Simulation summary

## α-cristobalite SiO2(101) with 4.9 single silanols per nm², reaction O-AlEt2* → O-AlHEt* + CH2=CH2 (β-hydride elimination; following O-H* + AlEt3 → O-AlEt2* + C2H6; the grafted Al is bonded to one O and one OH of the surface), 1.63 nm² cell
HSE06-D3(BJ)//r2SCAN+rVV10 results
remark: not checked against measurements
forward reaction barrier, E_a,fwd: 2.05 eV
E_b,rev referenced to the adsorbed products: 0.58 eV